Simulation summary

amorphous-phase InGaZnO₄, Zn atom (bonded to 5 O; to 4 O without the defect; 3.47 Å from the defect) at interstitial H (charge -1; as H on metal; nearest metals Ga at 1.7 Å, Zn at 1.8 Å, Ga at 2.9 Å, Zn at 2.9 Å and Ga at 3.2 Å) by LAK on r2SCAN geometries (remark: such values missed their lab check; a learned potential made the glass; usually not the lowest form at this charge) -> QCC C_Q for Zn-67 26.9 MHz